## Cu2ZnGeSe4 in I-4, (123) facet
r2SCAN+rVV10 results
remark: may be polar
surface energy: 0.65 J/m2

## TiMoTc2 in Fm-3m, (211) facet
r2SCAN+rVV10 results
work function: 4.06 eV

## Y2Mn2O7 in Fd-3m, (211) facet
r2SCAN+U results
adsorption energy of H on an anion: -2.69 eV

## GeAs2Se4 in R-3m, Cu on Ge's site
a hydrogen-like model (on r2SCAN+rVV10's band mass) results
remark: a hydrogen-like estimate
defect's acceptor level, above the valence-band top: 0.00 eV
defect's deepest level, from the nearer band edge: 0.00 eV

## Sc35NbSb18P18 in P3m1
r2SCAN meta-GGA results
energy of formation: -1.36 eV/atom

## Li2CuGe in F-43m
r2SCAN meta-GGA results
mean energy of a set of vacancies: 0.77 eV

## VSe5 in P-1
r2SCAN+rVV10 results
largest atomic moment: 1.41 μB
magnetisation: 0.00 T
size of the spin polarisation at Fermi level: 0.00 %

## OsGa3 in P42/mnm, (111) facet
r2SCAN+rVV10 results
work function: 4.42 eV

## Mg6SiO8 in Fm-3m
r2SCAN meta-GGA results
calculated band gap: 5.86 eV

## Ta2AlC in P63/mmc
DFT-LDA results
volume: 13.8 Å³/atom

## Ca4Au3Ga in Pmm2
r2SCAN meta-GGA results
density: 6.73 g/cm³
energy above competing phases: 25 meV/atom
cohesive energy: 3.43 eV/atom
states at Fermi level: 0.63 per eV per atom

## spinel MgSc2S4, (100) facet
r2SCAN+rVV10 results
remark: may be polar
surface energy: 1.02 J/m2

## MgV4O8 in P-1
r2SCAN+U results
remark: the magnetic order is undecided
largest atomic moment: 1.41 μB
magnetisation: 0.00 T
lead of parallel spins over the best other order: 0.0 meV per magnetic atom

## rutile TaO2 in P42/mnm
r2SCAN meta-GGA results
elongation of the equilibrium shape: 1
flatness of the equilibrium shape: 1.129
mean surface energy of the equilibrium shape: 1.30 J/m²
formation energy of a 5 nm particle: -2.689 eV per atom
sphericity of the equilibrium shape: 0.97

## In7GaTe4Se16 in I-4
r2SCAN+rVV10 results
volume: 28.1 Å³/atom

## Cd2Zn2TeSe3 in C2, antimony on the tellurium site
the study of a defect (r2SCAN+rVV10, against HSE06's band edges) results
defect's formation energy in mid-gap, under the growth that favours it: 0.92 eV
defect's formation energy in mid-gap on its cheapest site, under the growth that favours it: 0.92 eV